Computed values

| formula | symmetry | method | volume [Å3/atom] |
|---|---|---|---|
| hexagonal RaTcO3 | #194 | r2SCAN | 14.5 |
| monoclinic CsSc4S6 | #11 | r2SCAN | 25.0 |
| tetragonal Mn10Si9BN20 | #82 | r2SCAN | 10.3 |
| trigonal Bi2NiO6 | #150 | r²SCAN+U | 12.3 |